According to hybrid DFT (HSE06), a thin film exposing the (001) face of ScZr₈ (around 9 angstroms thick, outermost scandium swapped out for hafnium) has a computed energy gap of 0.00 eV. According to HLE16, a (101̄0)-oriented surface of RbTlI₂ (R3̄m) (d_slab = 8.7 Å) has a computed energy gap of 3.30 eV.